Simulation summary

We ran WC on the (010) surface plane of GeO4Ti in Cmmm, orthorhombic (9.6 Å thick layer) (remark: doubtful: it includes the strain energy of another functional's geometry) and found that its surface energy is 1.2 J/m². When a neutral Zr vacancy in ZrHfO4 in P-4m2 (under +1% of biaxial strain in the (001) plane, 24-atom cell, from the pure elements) is calculated with SevenNet-0 (machine-learned potential), the formation energy is 15.3 eV. When a sheet of LiInBr2I2 in P2/m (1 layer) is calculated with PBE+D3(BJ), the mean distance to the nearest neighbour is 2.769 Å, the height between the outermost atoms is 3.644 Å, the lattice constant a is 4.090 Å and the lattice constant b is 6.887 Å. When a Pd dopant on a Ru site (Pd_Ru) in Al2NiRu in P4/mmm, tetragonal (12.5% Pd substitution) is calculated with PBEsol, the density of states within about 0.4 eV of the Fermi level is 0.323 states/eV per atom. We ran PET-OMat-S (machine-learned potential) on the (001) surface of KFeSe2 in C2/c (7.8 Å film) (remark: not the ground state) and found that its surface energy is 0.4 J/m². When a neutral vacant N site (Va_N) (site 2 of 4) in GeN4Si2 in P21/m, monoclinic (28-atom simulation cell) is calculated with vdW-DF-cx (remark: doubtful), the net spin moment of the cell is 0.500 μB and the largest spin moment on one atom is 0.125 μB. We ran LDA on a vanadium dopant on a Ti site in S4SnTi in P-3m1, trigonal (substitution level 1/4) (remark: doubtful: it includes the strain energy of another functional's geometry) and found that its substitution energy is 1.8 eV. When a N dopant on an O site (N_O) (site 2 of 4) in NbO8TaY2 in C2, monoclinic (6.25% N substitution) is calculated with PBEsol, the net spin moment of the cell is 1 μB and the largest spin moment on one atom is 0.239 μB.